DFT-PBE predicts that ZnSiPBi [R3m] has a formation energy of 0.2 eV/atom.